DFT results

Within DFT-r2SCAN, Nd4SmN4 in C2/m is found to have a V/N of 19 Å³/atom. Nd2PtSi2 in C2/m was studied in DFT-r2SCAN, where its V/N equals 23 Å³/atom. Within DFT-r2SCAN, CaPtGa5 in P4/mmm is found to have a V/N of 19 Å³/atom. Within DFT-r2SCAN, Ho6As5Br in C2/m is found to have a V/N of 24 Å³/atom.